Simulation summary

lutetium tantalum niobium oxide (Lu<sub>2</sub>TaNbO<sub>8</sub>) (No. 3), -1.5% uniaxial strain along [100] by DFT-PBE → longest distance from Lu to its first shell of neighbours 2.594 Å, mean transverse strain 0.613 %
LaLuAl2O6 (Pmma) by DFT-PBE → longest distance from Lu to its first shell of neighbours 2.337 Å